Calculated properties

orthorhombic CdMgSeTe in #31, same cell size and shape as HgMgSeTe by r2SCAN -> ⟨dNN⟩ 2.666 Å, ⟨d⟩ from the Cd site to its 4 NNs 2.786 Å